Calculated properties

| crystal | space group | functional | highest phonon frequency at q = 0 for the cell used in the calculation [1/cm] | relative energy vs. I4mm ordering [meV/atom] |
|---|---|---|---|---|
| CsRbMgI4 | Cmmm | DFT (PBEsol) | 228.5 | 0.020 |